Computed values

- WTiCN [P2/m]: PBEsol formation energy -0.78 eV per atom